Simulation summary

## HfBaSb2O8 (C2/m), +0.75% biaxial strain in the (001) plane
DFT (LDA) results
m_e*: 0.45 m_e

## Sc2BeSiN4 (I-42m), on the lattice of BeAl2SiN4
MS1 results
m_e*: 0.44 m_e

## Ruddlesden–Popper Hf2Ba3S7 (I4/mmm), +2.4% shear strain between [110] and [001]
DFT-PBEsol results
m_e*: 0.23 m_e

## HgCaRb2F6 (Fm-3m)
rMS-RPBEl results
m_e*: 0.81 m_e

## LuBiH2O2S2 (Pm), on the lattice of YLuH2O2S2
HLE16 results
m_e*: 0.48 m_e

## silicon tetrachloride (I-43m), at 0.5 GPa
TASK results
m_e*: 4.08 m_e

## LaScAl2O6 (P4/mmm), +0.75% shear strain between [100] and [001]
mBJ results
m_e*: 1.28 m_e

## Si2C3 (C2/m), +2% uniaxial strain along [100], other dimensions held
PBEsol+D3(BJ) results
m_e*: 0.55 m_e

## RbZnCoH6 (P312)
DFT-PBEsol results
m_e*: 1.53 m_e

## hexagonal lithium peroxide, -1.5% uniaxial strain along [1-100]
DFT-HSE06 results
m_e*: 0.83 m_e

## Cd4ZnS5 (R3m), +1.6% biaxial strain in the (0001) plane
vdW-DF2 results
m_e*: 0.13 m_e

## C14H8S6 (P2_1/c)
r²SCAN+D3(BJ) results
m_e*: 2.39 m_e

## C5H3Cl2HgI2As (C2/c)
r²SCAN+D3(BJ) results
m_e*: 1.10 m_e

## C10H18Br2N4Se2Sn (P-1)
r²SCAN+D3(BJ) results
remark: doubtful
m_e*: 2.44 m_e

## InHg2LiSe2S2 (P-4), +2% biaxial strain in the (001) plane, other dimensions held
mBEEF results
m_e*: 0.15 m_e

## SrBaNa2B2O6 (Cm), +2% biaxial strain in the (100) plane
DFT-HSE06 results
m_e*: 0.51 m_e

## cubic K2TeBr6 (Fm-3m), -3% uniaxial strain along [001]
DFT-HSE06 results
m_e*: 0.40 m_e

## zirconium titanate (P-42_1m), -1% uniaxial strain along [001]
DFT-HSE06 results
remark: doubtful
m_e*: 1.17 m_e

## GaIn3P4O16 (C2)
DFT-PBEsol results
m_e*: 0.29 m_e

## NaGaCr2O8 (C2/m)
DFT-PBEsol results
m_e*: 2.32 m_e

## C6F4Br2 (P21/c), on the lattice of C6F4I2
rVV10 results
m_e*: 0.64 m_e

## monoclinic Cu2SiS3, +1.5% biaxial strain in the (001) plane
DFT-PBEsol results
m_e*: 0.20 m_e

## C10H10F6ClN2P (C2/m)
rVV10 results
remark: doubtful
m_e*: 3.72 m_e

## BTe3O3F15 (P63/m)
PBEsol+D3(BJ) results
m_e*: 1.69 m_e

## NaKFrSb (P-3m1)
DFT-PBEsol results
m_e*: 0.10 m_e

## AgRaSF (P4/nmm), -1.5% uniaxial strain along [001]
TASK results
m_e*: 0.41 m_e

## C50H48N6S2 (P-1)
r²SCAN+D3(BJ) results
remark: doubtful: the cell isn't fully relaxed
m_e*: 2.27 m_e

## Mo4MgCa3O16 (C2)
DFT-r2SCAN results
remark: doubtful
m_e*: 5.03 m_e

## Cd3GeS3Te (Amm2), -4.5% biaxial strain in the (001) plane
GLLB-SC results
m_e*: 0.36 m_e

## TiSrN2O8 (C2/c), -3.6% biaxial strain in the (100) plane, other dimensions held
DFT-r2SCAN results
remark: doubtful
m_e*: 3.20 m_e

## Al2RuTi (F-43m), +2.25% biaxial strain in the (111) plane, other dimensions held
GLLB-SC results
m_e*: 0.42 m_e

## MgHg2Zn3Te6 (P3m1)
HLE16 results
m_e*: 0.11 m_e